{"formula": "Nb1 S2 Se2 W1", "sg": "Pm, no. 6", "xc": "rVV10", "heat of formation [eV atom⁻¹]": -0.82}
{"formula": "GaSe", "case": "neutral Ga-on-Se antisite in a sheet, 32-atom cell", "xc": "DFT-PBEsol", "total spin magnetic moment of the cell [μ_B]": 1, "highest spin moment of any atom [μ_B]": 0.109}
{"formula": "Bi1 Te2 Tl1", "case": "(11-20) slab, approximately 11 Å thick, with Lu on the outermost Bi sites", "xc": "DFT-PBE", "EA [eV]": 3.86}
{"formula": "Al5 As3 P1 Sb1", "sg": "R3m, no. 160", "xc": "LAK", "harmonic mean of the directional hole effective masses [m_0]": 0.297}
{"formula": "Ca1 N4 Sr3 Zn2", "sg": "Amm2, no. 38", "xc": "MACE-MPA-0 (machine-learned potential)", "K0 [GPa]": 67}
{"formula": "S1 Se3 Te1 Zn5(010) surface", "sg": "Imm2, no. 44", "case": "thickness t = 6.0 Å", "xc": "DFT-PBEsol", "EA [eV]": 3.75}
{"formula": "Ga1 In1 Te2", "sg": "P4/mmm, no. 123", "case": "neutral indium vacancy (V_In), supercell of 32 atoms", "xc": "DFT-PBE", "near-Fermi-level density of states (DOS, window half-width ≈ 0.4 eV) [states/eV per atom]": 0.419}
{"formula": "Mo1 S1 Ta1 Te3", "sg": "P3m1, no. 156", "case": "substitutional bismuth on the tellurium site (Bi_Te) (site 3 of 3), doped with 16.7% bismuth", "xc": "rev-vdW-DF2", "length of lattice vector a [angstrom]": 3.483, "lattice constant c [angstrom]": 13.79, "average distance from the dopant site to its 3 nearest neighbors [angstrom]": 2.963, "volumetric strain based on volume per atom [%]": -0.352}